First-principles data

Q: What does one-shot HSE06 on r²SCAN+rVV10 orbitals and geometries give for a free-standing (001) film of 10 cation layers cut from anatase (I41/amd) TiO2 (bare) (remark: not checked against measurements; these methods wrongly put other TiO2 phases below rutile)?
A: The formation energy from the bulk rutile polymorph (P42/mnm) is 102.1 meV per cation and the energy of the bulk counterpart above bulk rutile (P42/mnm) is -90.5 meV per cation.